## amorphous HfO2 with 6.7 F per nm², reaction SiMe3(NMe2) → SiMe3* + NMe2* (SiMe3(NMe2) = (dimethylamino)trimethylsilane), 1.19 nm² cell
HSE06-D3(BJ)//r²SCAN+rVV10 results
remark: not checked against measurements; one patch of a glass that a learned potential made; the slab has a lower form
ΔE_r for forming the adsorbed products from the non-interacting reactants: -1.27 eV

## reaction Mo(N(CH3)2)4(g) + 20/3 O3(g) → Mo(s) + 8 CO2(g) + 12 H2(g) + 4 NO(g)
rev-vdW-DF2 results
remark: this method missed its lab check, putting depositions too far uphill
ZPE-uncorrected reaction energy (electronic energies only): -33.74 eV
Δ_rG at 200 °C, p_i = 1 bar for every gas: -45.89 eV
Δ_rG at 300 °C, p_i = 1 bar for every gas: -47.97 eV
Δ_rG at 400 °C, p_i = 1 bar for every gas: -50.06 eV